K2Li2SnSe4 (potassium lithium tin selenide) (C2/m) was studied in DFT-PBEsol, where its V/N equals 24.3 Å^3/atom.
ordered Mg0.125Zn0.875O (P3m1) (under biaxial strain of -1.5% in the (0001) plane) was studied in DFT-PBEsol, where its V/N equals 11.6 Å^3/atom.